Formula  Space group  System  Method  Remark  E_f [eV]
orthorhombic GaAs  Cmc21  neutral vacant As site, +1% biaxial (10-10) strain, 32-atom supercell, As-rich conditions  PET-OMat-S (machine-learned potential)  -  2.9
YScTa2Ga4As4  C222  neutral Ta vacancy, 24-atom cell, from the pure elements  PET-MAD-S 1.6 (machine-learned potential)  -  2.1
zinc-blende SiC  -  neutral vacant Si site, 54-atom supercell, Si-rich conditions  BLYP+D3(BJ)  doubtful: it includes the strain energy of another functional's geometry  7.3
orthorhombic In3AlN3Sb  Pmm2  neutral Sb-on-Al antisite, 32-atom supercell, elemental reference states  PBE+D4  -  2.2
HfS2  -  neutral vacant S site in a sheet, 36-atom supercell, S-rich conditions  MACE-MPA-0 (machine-learned potential)  -  2.7
rutile GeO2  P42/mnm  neutral Ge vacancy, 24-atom cell, O-rich  DFT-PBEsol  -  6.3
monoclinic In2GaAlN4  P21  neutral interstitial Al, 32-atom supercell, elemental reference states  DFT (LDA)  doubtful: it includes the strain energy of another functional's geometry  4.0
hexagonal Ge3Si3N8  P-6  neutral vacant N site (next to 2 Ge and 1 Si), 28-atom supercell, elemental reference states  DFT-PBEsol  doubtful  3.5
monoclinic BaTiO3  Pm  neutral Ti-on-Ba antisite, 30-atom supercell, elemental reference states  DFT-PBE  -  2.3
HfZrGe2O8  I-4  neutral Li interstitial, 24-atom cell, from the pure elements  DFT-PBEsol  doubtful: it includes the strain energy of another functional's geometry  1.0
GeSi3  P3m1  neutral Ge vacancy (site 4 of 4), 48-atom cell, Si-rich  DFT-PBE  doubtful: it includes the strain energy of another functional's geometry  3.1
trigonal In2GaN3  P3m1  neutral vacant Ga site (site 2 of 2), 36-atom supercell, elemental reference states  PBEsol+D3(BJ)  doubtful: it includes the strain energy of another functional's geometry  7.7
CV2  P-3m1  neutral V vacancy, under +2.25% of biaxial strain in the (0001) plane, 27-atom cell, C-rich  PET-MAD-S 1.6 (machine-learned potential)  -  3.7
trigonal Hf2ZrSe3Te3  P3m1  neutral vacant Zr site, 36-atom supercell, elemental reference states  DFT-r2SCAN  doubtful: it includes the strain energy of another functional's geometry  5.2
rutile (TiO2)  -  neutral H in an interstitial position, 24-atom supercell, O-rich conditions  MACE-MPA-0 (machine-learned potential)  -  -0.2
tetragonal HfSnTe4  I-4  neutral vacant Sn site, (001) biaxial strain ε = -1.2%, 30-atom cell, relative to the pure elements  DFT-PBE  -  1.2
TiVSi4  P2/c  neutral Ti vacancy, 24-atom cell, from the pure elements  PET-OMat-S (machine-learned potential)  -  3.7
tetragonal Zr2As3Se  P4mm  neutral vacant As site (5-fold site), 24-atom supercell, elemental reference states  SCAN  doubtful: it includes the strain energy of another functional's geometry  2.5
W2MoS5Se  -  neutral vacant S site (site 3 of 5) in a sheet, 27-atom supercell, elemental reference states  DFT-PBE  -  2.8
orthorhombic Cu2ZnSnS2Se2  Fmm2  neutral interstitial S, 32-atom supercell, elemental reference states  MACE-MPA-0 (machine-learned potential)  -  1.6
In2SeS  R3m  neutral S-on-Se antisite, 28-atom cell, from the pure elements  DFT (LDA)  doubtful: it includes the strain energy of another functional's geometry  -0.2
orthorhombic CdHgBe3Se5  Imm2  neutral vacant Se site (site 5 of 5), 50-atom supercell, elemental reference states  PBEsol+D3  doubtful: it includes the strain energy of another functional's geometry  2.3
orthorhombic TaWMo2S8  Pmm2  neutral S-on-Mo antisite (site 2 of 2), 24-atom supercell, elemental reference states  PBE+D3(BJ)  -  5.6
TiTaAl2  Pmmm  neutral Ti vacancy, 32-atom cell, from the pure elements  DFT-PBEsol  -  2.1
In4Se3S  P3m1  neutral Se vacancy (site 2 of 3), 32-atom cell, from the pure elements  DFT (LDA)  doubtful: it includes the strain energy of another functional's geometry  2.4
orthorhombic HfTiO4  Pmc21  neutral interstitial Hf, 24-atom supercell, elemental reference states  DFT-r2SCAN  -  1.0
In3GaP2As2  P3m1  neutral Ga interstitial, 32-atom cell, from the pure elements  DFT-r2SCAN  doubtful: it includes the strain energy of another functional's geometry  2.4
hexagonal YAuSn  P63mc  neutral vacant Sn site, 36-atom supercell, elemental reference states  MACE-MPA-0 (machine-learned potential)  -  2.2
trigonal Ge3C2S2  P3  neutral interstitial C, 28-atom supercell, elemental reference states  BLYP  doubtful: it includes the strain energy of another functional's geometry  1.0
cubic CuAlCr4S8  F-43m  neutral C in an interstitial position, 28-atom supercell, elemental reference states  vdW-DF  doubtful: it includes the strain energy of another functional's geometry  4.0
hexagonal Na3Cl2Br  P-6m2  neutral vacant Na site (next to 6 Cl), 24-atom supercell, elemental reference states  DFT-PBEsol  doubtful  4.3
monoclinic Mg2GeSiN4  Pc  neutral Ge-on-Mg antisite (site 2 of 2), 32-atom supercell, elemental reference states  LAK  doubtful: it includes the strain energy of another functional's geometry  5.0